First-principles data

an O vacancy near the interface of amorphous SiO2 on amorphous InGaZnO4 (model 2), 0.4 Å into the amorphous SiO2 from interface 1 by HSE06 (remark: one site in one model; one charge is only metastable; this method missed its lab check) -> thermodynamic transition level ε(-1/-2) relative to the valence band maximum of amorphous InGaZnO4 3.35 eV